Calculated properties

[PBEsol] InAl2PAs2 (P3m1), ε_[1-100] = -1.5%, uniaxial: unit-cell parameter a = 4.018 angstrom, c-axis lattice parameter = 9.996 angstrom, crystallographic density Dx = 4.112 g cm⁻³, average nearest-neighbour interatomic distance = 2.439 angstrom, minimum distance from P to its nearest neighbors = 2.375 angstrom, distance from phosphorus to the furthest atom in its first coordination sphere = 2.441 angstrom
[PBEsol] TiSiC2 (R3m): unit-cell parameter a = 3.168 angstrom, c-axis lattice parameter = 15.98 angstrom, crystallographic density Dx = 3.583 g cm⁻³, average nearest-neighbour interatomic distance = 1.927 angstrom
[PBEsol] rock-salt YS (Fm-3m): unit-cell parameter a = 5.459 angstrom, crystallographic density Dx = 4.940 g cm⁻³, average nearest-neighbour interatomic distance = 2.729 angstrom, minimum distance from S to its nearest neighbors = 2.729 angstrom, distance from sulfur to the furthest atom in its first coordination sphere = 2.729 angstrom [expt.: a = 5.466 Å (NaCl type), density = 4.92 g/cm³ (cubic)]
[r²SCAN] Mg3Sb2 (P-3m1): unit-cell parameter a = 4.568 angstrom, c-axis lattice parameter = 7.241 angstrom, crystallographic density Dx = 4.016 g cm⁻³, average nearest-neighbour interatomic distance = 2.879 angstrom, minimum distance from Sb to its nearest neighbors = 2.821 angstrom, distance from antimony to the furthest atom in its first coordination sphere = 3.113 angstrom [expt.: a = 4.582, c = 7.243 Å (α, La2O3 type), density = 4.088 g/cm³ (298 K)]